Simulation summary

r²SCAN+D3(BJ)-ATM predicts that the (1 0 0) surface of orthorhombic Ti2C [Pnma] (film thickness 9.9 Å) has a work function Φ of 2.56 eV.